CdMg2Se3 (Cmc21) / r²SCAN with spin-orbit coupling / overall proportion of VBM spin polarization along one axis from r2SCAN 71 % / CB-edge spin splitting Δc from r2SCAN 0.000 meV / r2SCAN k-linear spin-splitting coefficient at the CBM 0.02 eV Å / relative weight of the Rashba component in the r2SCAN conduction-band-edge spin texture 0.00 % / valley splitting energy at the top of the valence band with the r2SCAN meta-GGA 0.000 meV
CdAg2SiTe2Se2 (C2) / r²SCAN with spin-orbit coupling / overall proportion of VBM spin polarization along one axis from r2SCAN 94 % / CB-edge spin splitting Δc from r2SCAN 5 meV / r2SCAN k-linear spin-splitting coefficient at the CBM 0.36 eV Å / relative weight of the Rashba component in the r2SCAN conduction-band-edge spin texture 99 % / proportion of conduction band edge spin polarization along one axis, r2SCAN meta-GGA 59 % / overall proportion of CBM spin polarization along one axis from r2SCAN 59 %